Y₄C₂Sb (Cmcm) was studied in r²SCAN, where its Y 4d orbital occupancy per atom equals 1.9, its C 2p orbital occupancy per atom equals 3.4, its centre of gravity of the occupied C 2p states with respect to the Fermi energy equals -1.57 eV, its Sb 5s orbital occupancy per atom equals 1.5, its centre of gravity of the occupied Sb 5s states with respect to the Fermi energy equals -9.57 eV and its Sb 5p orbital occupancy per atom equals 3.9. Ba3Mn2PuO9 (P-3m1) was studied in r2SCAN+U, where its Pu 5f orbital occupancy per atom equals 4.8, its centre of gravity of the occupied Pu 5f states with respect to the Fermi energy equals -2.18 eV, its O 2p orbital occupancy per atom equals 5.0 and its centre of gravity of the occupied O 2p states with respect to the Fermi energy equals -2.85 eV. Within r2SCAN+rVV10, SnTl₂LiI₅ (Cmc2₁) is found to have an I 5p orbital occupancy per atom of 5.3 and a DOS-weighted average of E − E_VBM over occupied I 5p states of -1.86 eV. Within r2SCAN+U, Rb3Np(PO4)2 (P-3m1) is found to have a Rb 4p orbital occupancy per atom of 6.0, a DOS-weighted average of E − E_VBM over occupied Rb 4p states of -11.64 eV, a Np 6d orbital occupancy per atom of 1.2, a DOS-weighted average of E − E_VBM over occupied Np 6d states of -6.18 eV, a Np 5f orbital occupancy per atom of 4.2 and a DOS-weighted average of E − E_VBM over occupied Np 5f states of -0.23 eV. Within r²SCAN, Ga₅ZnZr₆ (Immm) is found to have a Zr 4d orbital occupancy per atom of 3.2, a centre of gravity of the occupied Zr 4d states with respect to the Fermi energy of -1.82 eV, a Zn 3d orbital occupancy per atom of 9.9, a centre of gravity of the occupied Zn 3d states with respect to the Fermi energy of -7.31 eV, a Ga 4s orbital occupancy per atom of 1.1 and a centre of gravity of the occupied Ga 4s states with respect to the Fermi energy of -6.75 eV. Within r2SCAN+rVV10, SnKS₃ (P1̄) is found to have a K 3p orbital occupancy per atom of 6.0, a DOS-weighted average of E − E_VBM over occupied K 3p states of -13.22 eV, a Sn 5s orbital occupancy per atom of 1.2, a DOS-weighted average of E − E_VBM over occupied Sn 5s states of -8.09 eV, a Sn 5p orbital occupancy per atom of 2.0 and a S 3p orbital occupancy per atom of 4.7. C₁₇H₁₅CdNO₆ (C2/c) was studied in r2SCAN+rVV10, where its N 2p orbital occupancy per atom equals 3.7, its DOS-weighted average of E − E_VBM over occupied N 2p states equals -4.24 eV, its H 1s orbital occupancy per atom equals 0.7, its DOS-weighted average of E − E_VBM over occupied H 1s states equals -5.36 eV, its Cd 4d orbital occupancy per atom equals 10 and its DOS-weighted average of E − E_VBM over occupied Cd 4d states equals -6.06 eV. C₁₂H₈N₂O₄S₃ (P2₁2₁2) was studied in r2SCAN+rVV10, where its N 2p orbital occupancy per atom equals 1.8, its DOS-weighted average of E − E_VBM over occupied N 2p states equals -8.05 eV, its S 3p orbital occupancy per atom equals 3.8 and its DOS-weighted average of E − E_VBM over occupied S 3p states equals -2.85 eV.